[GGA-PBEsol] SnSi2Ge3 (Pm, No. 6), neutral vacancy on the tin sublattice (site 1 of 2), 24-atom cell: average outward breathing displacement of the defect's nearest neighbours = -0.333 Å, largest displacement magnitude among host-lattice atoms = 0.634 Å
[r²SCAN] CdZn3S3Se (Pma2, No. 28), neutral vacancy on the zinc sublattice (next to 2 S and 2 Se), 32-atom cell: average outward breathing displacement of the defect's nearest neighbours = -0.068 Å, largest displacement magnitude among host-lattice atoms = 0.155 Å
[r²SCAN] CaRh2B2 (Fddd, No. 70), neutral vacancy on the boron sublattice, 30-atom cell: average outward breathing displacement of the defect's nearest neighbours = -0.021 Å, largest displacement magnitude among host-lattice atoms = 0.091 Å
[r²SCAN] SrCa4S5 (C2/m, No. 12), neutral vacancy on the calcium sublattice (site 2 of 2), 30-atom cell: average outward breathing displacement of the defect's nearest neighbours = 0.116 Å, largest displacement magnitude among host-lattice atoms = 0.152 Å